First-principles data

Formula; Symmetry; Case; Functional; Remark; Result
hexagonal Ti3Ir2NiAl3; P-62m, No. 189; (0001)-plane biaxial strain: +4.5%; r²SCAN+rVV10; -; "density of states within about 0.2 eV of the Fermi level 0.474 states/eV per atom; energy relative to the unstrained cell 60.04 meV/atom; mean in-plane stress, positive in tension 13.63 GPa"
BeHgS2; Pmc21; -; mBJ; -; mean electron mass 0.28 m_e
trigonal KYS2; P-3m1, No. 164; with the lattice vectors of KBiS2; HSE06; -; "mean distance to the nearest neighbour 2.919 Å; mean distance from the Y site to its 6 nearest neighbours 2.789 Å"
orthorhombic PtRh2Zn; Cmmm, No. 65; -; PBEsol; -; "density of states within about 0.2 eV of the Fermi level 0.882 states/eV per atom; mean Fermi velocity 4.424 10⁵ m/s; shear modulus (Hill average) 102.7 GPa; Young's modulus (Hill average) 270.3 GPa; Poisson's ratio (Hill average) 0.317; longitudinal speed of sound in a polycrystal 5.226 km/s"
monoclinic PtSeS; P2/m, No. 10; -; r²SCAN+rVV10; without LO-TO splitting; top optical phonon 342 cm-1
Hg2BeSSe2; P3m1; -; HISS; -; mean electron mass 0.11 m_e
Ti2PdNi3Al2; P-4m2; -; r²SCAN+rVV10; -; energy of formation -0.6 eV/atom
rhombohedral ZrTeHI; R3m, No. 160; -; SevenNet-0+D3(BJ) (machine-learned potential); -; "elastic constant C44 11.23 GPa; Poisson's ratio (Hill average) 0.279"